Calculated properties

rutile SnO₂, aluminum-gallium pair (Al_Sn–Ga_Sn), in its lowest form at each charge; HSE (remark: the supercell may bias an open shell's anisotropy; not checked against measurements); formation energy change ΔE_form at the VBM for defect charge -1 and a -1.5% hydrostatic change in cell volume: -216 meV; formation energy change ΔE_form at the VBM for defect charge -1 and a +1.5% hydrostatic change in cell volume: 197 meV; strain-induced shift in formation energy under -2% in-plane biaxial strain on (001), q = -1, EF = E_VBM: -264 meV; strain-induced shift in formation energy under +2% in-plane biaxial strain on (001), q = -1, EF = E_VBM: 164 meV; change in defect formation energy at -1% strain under uniaxial stress along [100], charge state -1, Fermi level at the VBM: -20 meV; change in defect formation energy at +1% strain under uniaxial stress along [100], charge state -1, Fermi level at the VBM: 24 meV
monoclinic HfO₂ (No. 14), aluminum-sulfur pair (Al_Hf–S_O), in its lowest form at each charge; HSE (remark: not checked against measurements); formation energy change ΔE_form at the VBM for defect charge +3 and a -1.5% hydrostatic change in cell volume: 25 meV; formation energy change ΔE_form at the VBM for defect charge +3 and a +1.5% hydrostatic change in cell volume: -81 meV; strain-induced shift in formation energy under -2% in-plane biaxial strain on (001), q = +3, EF = E_VBM: 76 meV; strain-induced shift in formation energy under +2% in-plane biaxial strain on (001), q = +3, EF = E_VBM: -268 meV; change in defect formation energy at -1% strain under uniaxial stress along [100], charge state +3, Fermi level at the VBM: -61 meV; change in defect formation energy at +1% strain under uniaxial stress along [100], charge state +3, Fermi level at the VBM: 45 meV